crystal  symmetry  system  theory  remark  surface energy [J/m²]
(001) NaCl-type NdP surface  -  film 8.7 angstroms in thickness  PET-OMat-S (machine-learned potential)  -  0.69
(100) La2Y2Ge2O surface  I4/mmm  film 11.3 angstroms in thickness  MACE-MPA-0 (machine-learned potential)  -  0.88
(010) ScTaO4 surface  Pmn2_1  film 12.6 angstroms in thickness  DFT-PBEsol  -  0.86
(100) BaMnPF surface  P4/nmm  film 3.9 angstroms in thickness  DFT-r2SCAN  -  0.74
CaMg5Se6  C2/m  (010) surface, 5.9 Å film  DFT-r2SCAN  -  1.01
(100) MgCdSSe surface  Pmn2_1  film 4.2 angstroms in thickness  PET-OMAD-S+D3(BJ) (machine-learned potential)  -  0.59
(10-10) Mg3La3Pt2Pd surface  P-62m  film 19.8 angstroms in thickness  r2SCAN+SOC  -  1.06
(11-20) BaPdAg2 surface  R-3m  film 6.9 angstroms in thickness  DFT-HSE06  doubtful: it includes the strain energy of another functional's geometry  0.69
(010) ordered GeS0.5Te0.5 surface  P2_1/m  film 8.0 angstroms in thickness  DFT (LDA)  doubtful: it includes the strain energy of another functional's geometry  0.38
(11-20) CaYPt4Sn2 surface  P-6m2  film 11.3 angstroms in thickness  HISS  doubtful: it includes the strain energy of another functional's geometry  1.27
(11-20) PdZnF6 surface  R-3  film 5.0 angstroms in thickness  r2SCAN+D3(BJ)  -  0.94
(110) tetragonal GeP surface  -  film 12.5 angstroms in thickness  BEEF-vdW  doubtful: it includes the strain energy of another functional's geometry  0.55